{"formula": "Zr₃Te₂", "sg": "I4/mmm", "case": "+3% biaxial strain in the (001) plane", "xc": "r²SCAN+D3(BJ)", "cell parameter a [Å]": 3.859, "unit-cell edge length c [Å]": 17.71, "mass density [g/cm3]": 6.658, "mean distance to the closest neighbouring atom [Å]": 2.975, "minimum first-shell distance around Te [Å]": 2.967, "distance from Te to its farthest first-shell neighbor [Å]": 2.985}
{"formula": "4H-tin(IV) sulfide", "sg": "P6₃mc", "case": "-2% uniaxial strain along [11-20]", "xc": "HSE06+D3", "cell parameter a [Å]": 3.644, "unit-cell edge length c [Å]": 12.24, "mass density [g/cm3]": 4.371, "mean distance to the closest neighbouring atom [Å]": 2.540, "minimum first-shell distance around Sn [Å]": 2.540, "distance from Sn to its farthest first-shell neighbor [Å]": 2.570, "experiment": "unstrained SnS2 (P-3m1): density = 4.5 g/cm³ (288 to 298 K); unstrained SnS2 (berndtite-4H, P63mc): a = 3.65, c = 11.8 Å"}
{"formula": "rock-salt tantalum monocarbide", "xc": "r2SCAN meta-GGA", "cell parameter a [Å]": 4.468, "mass density [g/cm3]": 14.37, "mean distance to the closest neighbouring atom [Å]": 2.234, "minimum pair distance r_min around Ta sites [Å]": 2.234, "experiment": "a = 4.441 Å (fcc, 298 K), density = 14.5 g/cm³ (cubic, 293 K)"}
{"formula": "InGaAl₈As₄Sb₆", "sg": "Pm", "xc": "r2SCAN meta-GGA", "cell parameter a [Å]": 7.360, "b [Å]": 4.260, "unit-cell edge length c [Å]": 17.54, "mass density [g/cm3]": 4.362, "mean distance to the closest neighbouring atom [Å]": 2.551, "lattice parameter β (conventional cell) [°]": 97.98}
{"formula": "Au₉In₃Bi₂Sb", "sg": "R3", "case": "at 4 GPa", "xc": "r2SCAN meta-GGA", "cell parameter a [Å]": 7.960, "unit-cell edge length c [Å]": 17.96, "mass density [g/cm3]": 13.43, "mean distance to the closest neighbouring atom [Å]": 2.744, "minimum first-shell distance around In [Å]": 2.731, "distance from In to its farthest first-shell neighbor [Å]": 3.484}
{"formula": "Na₂AgTl₃S₆", "sg": "C2/m", "xc": "HSE06 hybrid DFT", "cell parameter a [Å]": 6.815, "b [Å]": 11.57, "unit-cell edge length c [Å]": 6.967, "mass density [g/cm3]": 6.113, "mean distance to the closest neighbouring atom [Å]": 2.693, "lattice parameter β (conventional cell) [°]": 108.4}
{"formula": "Pd₈Se₇S", "sg": "P1", "case": "at 3 GPa", "xc": "r2SCAN meta-GGA", "cell parameter a [Å]": 6.663, "b [Å]": 6.710, "unit-cell edge length c [Å]": 6.868, "mass density [g/cm3]": 7.767, "mean distance to the closest neighbouring atom [Å]": 2.401, "minimum first-shell distance around Pd [Å]": 2.328}
{"formula": "K₃Na₂AuO₂Te", "sg": "P4̄m2", "case": "-1% biaxial strain in the (001) plane", "xc": "HSE06 hybrid DFT", "cell parameter a [Å]": 5.084, "unit-cell edge length c [Å]": 9.264, "mass density [g/cm3]": 3.606, "mean distance to the closest neighbouring atom [Å]": 2.474, "minimum first-shell distance around O [Å]": 1.995, "distance from O to its farthest first-shell neighbor [Å]": 1.995}
{"formula": "Na₂BaSrB₂O₆", "sg": "Cm", "xc": "r2SCAN meta-GGA", "cell parameter a [Å]": 9.382, "b [Å]": 5.480, "unit-cell edge length c [Å]": 6.104, "mass density [g/cm3]": 4.184, "mean distance to the closest neighbouring atom [Å]": 1.751}
{"formula": "AlNb₂Mo", "sg": "Immm", "xc": "r2SCAN meta-GGA", "cell parameter a [Å]": 3.374, "b [Å]": 4.518, "unit-cell edge length c [Å]": 8.842, "mass density [g/cm3]": 7.607, "mean distance to the closest neighbouring atom [Å]": 2.709, "minimum pair distance r_min around Mo sites [Å]": 2.672}
{"formula": "MnPt₃", "sg": "P4/mmm", "case": "+1.6% biaxial strain in the (001) plane", "xc": "DFT (PBEsol)", "cell parameter a [Å]": 2.784, "unit-cell edge length c [Å]": 7.514, "mass density [g/cm3]": 18.26, "mean distance to the closest neighbouring atom [Å]": 2.673, "minimum first-shell distance around Pt [Å]": 2.636, "distance from Pt to its farthest first-shell neighbor [Å]": 2.808}
{"formula": "CoRh3Cu4Al8", "sg": "Imm2", "xc": "r2SCAN meta-GGA", "cell parameter a [Å]": 5.052, "b [Å]": 8.017, "unit-cell edge length c [Å]": 10.21, "mass density [g/cm3]": 6.727, "mean distance to the closest neighbouring atom [Å]": 2.516, "minimum first-shell distance around Cu [Å]": 2.510}
{"formula": "Sn₄PtS₁₀", "sg": "C2/m", "xc": "r²SCAN+rVV10", "cell parameter a [Å]": 31.41, "b [Å]": 3.640, "unit-cell edge length c [Å]": 5.853, "mass density [g/cm3]": 4.916, "mean distance to the closest neighbouring atom [Å]": 2.506, "lattice parameter β (conventional cell) [°]": 90.42}
{"formula": "Cd₃Zn₅S₄Se₄", "sg": "P3m1", "xc": "r2SCAN meta-GGA", "cell parameter a [Å]": 4.014, "unit-cell edge length c [Å]": 26.65, "mass density [g/cm3]": 4.948, "mean distance to the closest neighbouring atom [Å]": 2.433}
{"formula": "LaTaN₂O", "sg": "Fmmm", "case": "-3% uniaxial strain along [100]", "xc": "r2SCAN meta-GGA", "cell parameter a [Å]": 7.678, "b [Å]": 8.086, "unit-cell edge length c [Å]": 8.322, "mass density [g/cm3]": 9.356, "mean distance to the closest neighbouring atom [Å]": 2.132, "minimum first-shell distance around O [Å]": 1.992}
{"formula": "CsCl-type TiRu", "case": "+1.5% uniaxial strain along [111]", "xc": "r2SCAN meta-GGA", "cell parameter a [Å]": 3.076, "mass density [g/cm3]": 8.503, "mean distance to the closest neighbouring atom [Å]": 2.652, "minimum first-shell distance around Ru [Å]": 2.652, "distance from Ru to its farthest first-shell neighbor [Å]": 2.698, "mean ε_trans [%]": -0.477, "experiment": "unstrained TiRu (B2, Pm-3m): a = 3.067 Å"}